ordered Si0.5Sn0.5 in P63mc, hexagonal was studied in PET-OMat-S (machine-learned potential), where its relative total energy (Cm phase taken as zero) equals 19.43 meV/atom.